orthorhombic ThTiB4 (Cmmm), neutral titanium vacancy (V_Ti), 24-atom host supercell, chemical potentials taken from the elemental phases / r²SCAN / defect formation energy 4.04 eV
In4AsP3 (P-43m), neutral P vacancy, 32-atom cell, from the pure elements / r²SCAN / defect formation energy 2.90 eV